HfN3V2 (P-3m1) by DFT (PBEsol) -> c-axis resistivity–mean free path product 7.251 10⁻¹⁶ Ω m²
MoSSe, sheet by DFT (PBEsol) (remark: doubtful) -> CBM depth below vacuum 3.60 eV
Cd3SeTe2 (Cm), ordering with Cm symmetry, 44% of pairs unlike by DFT (PBEsol) -> calculated Eg 0.34 eV
BaCaHf2O6 (P4/mmm) by DFT (PBE) -> calculated Eg 3.74 eV
Co3Fe (Pm-3m), at the lattice parameters of Pt3Fe by DFT (PBE) -> density of states within about 0.2 eV of the Fermi energy 1.247 states/eV per atom, average band velocity magnitude at EF 2.901 10⁵ m/s, spin polarization near the Fermi level -74.33 %, largest local magnetic moment (spin contribution) 2.940 μ_B
FeMg3O16Rh8 (Cm) by PBE+U -> largest local magnetic moment (spin contribution) 3.700 μ_B
RbWN2F (P4/mmm) by DFT (PBEsol) -> formation energy per atom -0.84 eV/atom
ordered ZrS0.5Se1.5, freestanding sheet by DFT-LDA -> CBM depth below vacuum 5.85 eV
NbNi6V (C2/m) by vdW-DF-C09 -> density of states within about 0.2 eV of the Fermi energy 0.535 states/eV per atom
SnSiO4 (P2), -1.5% uniaxial strain along [100] by r2SCAN meta-GGA -> electron effective mass m* 0.49 m_e
Ba2BiO6Ta (Pmm2) by rev-vdW-DF2 (remark: doubtful) -> directionally averaged hole effective mass (harmonic mean) 1.130 m_e
CaCO3 (calcium carbonate) (Pnma) by r2SCAN meta-GGA -> calculated lowest direct band-gap energy E_dir 5.450 eV
Pb4SSe2Te (Pmm2), pressure: 3 GPa by DFT (PBEsol) -> maximum distance from Pb to its first-shell neighbors 3.166 angstrom, ΔV/V -5.503 %
Sn4S7Se (R3m) by PW91 (remark: doubtful: it includes the strain energy of another functional's geometry) -> formation energy per atom -0.37 eV/atom
HfZrTi2O8 (Pm) by r2SCAN meta-GGA (remark: doubtful: it includes the strain energy of another functional's geometry) -> formation energy per atom -3.54 eV/atom
NaYAsBr (R3m), -1% biaxial strain in the (0001) plane by DFT-LDA (remark: without LO-TO splitting) -> highest phonon wavenumber at q = 0 (without LO–TO splitting) 216 cm⁻¹
ZrPtS4 (P2/m), +0.75% biaxial strain in the (100) plane by HSE06@PBE -> calculated Eg 1.34 eV
BaCaO6Sn2 (Fm-3m) by DFT (PBE) (remark: doubtful) -> directionally averaged hole effective mass (harmonic mean) 1.022 m_e
S8Ti5 (C2/m), +2.4% biaxial strain parallel to (001), zero out-of-plane strain by TPSS -> density of states within about 0.4 eV of the Fermi energy 0.618 states/eV per atom
Co7Fe (P4/mmm) by DFT (PBE) -> net magnetization 1.75 μ_B/atom
CdO6Si2Sn (C2/c) by SevenNet-l3i5 (machine-learned potential) (remark: without LO-TO splitting) -> highest phonon wavenumber at q = 0 (without LO–TO splitting) 969 cm⁻¹
BaFCl (P4/nmm), on the lattice of PbFCl by PW91 -> electron effective mass m* 0.52 m_e
CrFeP2Pt2 (P-62m) by PET-OMat-S (machine-learned potential) -> C11 -187.8 GPa, C12 481.8 GPa, C13 129.0 GPa, C33 144.5 GPa, C44 42.03 GPa
HfMoN2 (P-3m1) by DFT-LDA -> lattice constant a 2.902 angstrom, c lattice constant 5.725 angstrom, ρ_calc 12.03 g/cm³, mean nearest-neighbour distance 2.187 angstrom